First-principles data

ZnNi2In (#25), in the ZnPt2In lattice by LDA → calculated band gap 0.00 eV
ZrTi2MoGe2 (#99) by r2SCAN → calculated band gap 0.00 eV
LiLa2NbO6 (P21/c), +1% biaxial strain in the (001) plane by mTASK → calculated band gap 4.62 eV
WTeO6 (#148) by DD-RSH-CAM → calculated band gap 4.27 eV
In3Al3N2As4 (#156) by HSE06 → calculated band gap 0.00 eV
K2NaH2F (#8), -1.2% isotropic strain within the (001) plane by DD-RSH-CAM → calculated band gap 6.61 eV
AgLaO2 (R-3m) by DSH → calculated band gap 5.11 eV
ordered Hf0.5Ti0.5O2 (#113) by DD-RSH-CAM → calculated band gap 5.09 eV; vs lab value: Hf0.5Ti0.5O2 (orthorhombic, Pbcn): optical gap = 3.42 eV (nanostructure, nanocrystalline sputtered film, allowed indirect transition, optical transmission)
AuCu3 (Pmm2) by LDA → calculated band gap 0.00 eV; vs lab value: AuCu3 (phase not stated): band gap = 0 eV (metallic, no gap)
rhombohedral tungsten disulfide, +3% shear, axes [1-100] and [11-20] by HSE06+D3(BJ) → calculated band gap 1.56 eV; vs lab value: unstrained WS2 (3R, R3m): optical gap = 2.07 eV
ordered NaBr0.25Cl0.75 (#221) by SCAN → calculated band gap 5.64 eV
Al7N3Sb4 (R3) by evGW0@r2SCAN → calculated band gap 1.32 eV